Formula & Symmetry & Method & Ratio of absorption cross-section to particle volume for a small sphere suspended in water at wavelengths of 400 to 700 nm [μm²/μm³] & Ratio of absorption cross-section to particle volume for a small sphere suspended in water at wavelengths of 700 to 1350 nm [μm²/μm³] \\
\hline
Ag$_{2}$AsSe$_{2}$S & Cmc2$_{1}$ & r2SCAN+rVV10 & 5.5 & 8.1 \\
ReU$_{2}$Si$_{3}$ & P6$_{3}$/mmc & r²SCAN & 11 & 3.5 \\
Ca2NiCu3Ge4 & P-4m2 & r²SCAN & 27 & 4.5 \\
HfGe & P63/mmc & r²SCAN & 13 & 5.6 \\
ZnIr$_{4}$La$_{2}$Si$_{3}$ & P$\bar{4}$m2 & r²SCAN & 14 & 4.9 \\
Al$_{3}$Ni$_{2}$Ti & P4/mmm & r²SCAN & 17 & 5.8 \\
Au$_{11}$BaSi & C2/m & r²SCAN & 24 & 3.9 \\
V$_{3}$Nb$_{2}$B$_{6}$ & Cmmm & r²SCAN & 13 & 5.2 \\
Zn$_{5}$RuY$_{6}$ & Cmmm & r²SCAN & 17 & 8.0 \\
InSb4Te7 & P-3m1 & r2SCAN+rVV10 & 7.4 & 2.3 \\
Ca3Ta3WN8 & R-3m & r²SCAN & 11 & 19 \\
IrRh$_{3}$Sr$_{2}$ & R$\bar{3}$m & r²SCAN & 19 & 3.2 \\
Ca4Te3 & R-3m & r2SCAN+rVV10 & 5.4 & 7.3 \\
Al$_{4}$Au$_{3}$RhLa$_{2}$ & P$\bar{4}$m2 & r²SCAN & 23 & 6.2 \\
Cu$_{6}$SrSb$_{4}$ & P$\bar{6}$ & r²SCAN & 15 & 5.4 \\
Sn$_{6}$ScLi$_{5}$ & P2/m & r²SCAN & 14 & 3.6 \\